First-principles data

VP2O7 (P21) | r2SCAN+U | density 2.97 g/cm³
TiV2I6 (P-31m) | r2SCAN+U+rVV10 | net magnetic moment 0.0 μB/atom